{"compound": "Hg2ZnSSe2", "space_group": "Cm", "method": "DFT-PBE", "mean distance d_avg of the 4 nearest atoms from the Hg site [angstrom]": 2.665}
{"compound": "Cd3Hg3S5Se", "space_group": "Cm", "method": "DFT-PBEsol", "mean distance d_avg of the 4 nearest atoms from the Hg site [angstrom]": 2.571}
{"compound": "MgHg5S3Se3", "space_group": "Pm", "method": "DFT-PBEsol", "mean distance d_avg of the 4 nearest atoms from the Hg site [angstrom]": 2.601}
{"compound": "Hg5Se2Te3", "space_group": "Cm", "method": "DFT-PBE", "mean distance d_avg of the 4 nearest atoms from the Hg site [angstrom]": 2.817}
{"compound": "Mg3Hg5O8", "space_group": "Pm", "method": "DFT-PBE", "mean distance d_avg of the 4 nearest atoms from the Hg site [angstrom]": 2.295}
{"compound": "Li4Hg2SiGeO8", "space_group": "Pm", "method": "DFT-PBEsol", "mean distance d_avg of the 4 nearest atoms from the Hg site [angstrom]": 2.256}
{"compound": "Hg3Cd4SeTe6", "space_group": "Cm", "method": "DFT-PBEsol", "mean distance d_avg of the 4 nearest atoms from the Hg site [angstrom]": 2.804}
{"compound": "Hg4SSe2Te", "space_group": "Pm", "method": "DFT-PBE", "mean distance d_avg of the 4 nearest atoms from the Hg site [angstrom]": 2.734}